Computed values

- Mg3S2Se (space group I-4m2): DFT-PBEsol (remark: doubtful) directional harmonic mean hole mass ⟨1/mh*⟩⁻¹ 1.010 m₀
- cubic cadmium sulfide (space group F-43m, No. 216): WC directional harmonic mean hole mass ⟨1/mh*⟩⁻¹ 0.264 m₀; vs experiment: CdS (P63mc): hole mass = 0.8 m_e (300 K)